{"formula": "Co4FePt3", "sg": "I4/mmm", "case": "+3% biaxial strain in the (001) plane, other dimensions held", "xc": "GGA-PBE", "net magnetic moment μ [μB per atom]": 1.44}
{"formula": "MnCr3Si4", "sg": "R3, rhombohedral", "xc": "LAK", "remark": "doubtful", "net magnetic moment μ [μB per atom]": 0.72}
{"formula": "AgAuNiPd", "sg": "Cm, monoclinic", "xc": "PW91", "net magnetic moment μ [μB per atom]": 0.12}
{"formula": "ScMn2Al9", "sg": "P6/mmm", "xc": "GGA-PBE", "net magnetic moment μ [μB per atom]": 0.22}
{"formula": "YMn2O4", "sg": "I41/a", "xc": "GGA-PBE", "remark": "not the ground state", "net magnetic moment μ [μB per atom]": 1.00}
{"formula": "NiHfO3", "sg": "R-3", "case": "spins ferromagnetic", "xc": "GGA-PBE", "net magnetic moment μ [μB per atom]": 0.40}
{"formula": "CoMnAs4", "sg": "P2/m, monoclinic", "xc": "LAK", "net magnetic moment μ [μB per atom]": 0.35}
{"formula": "Fe2Ca4O7", "sg": "Cmce, orthorhombic", "xc": "PBE+U", "net magnetic moment μ [μB per atom]": 0.00}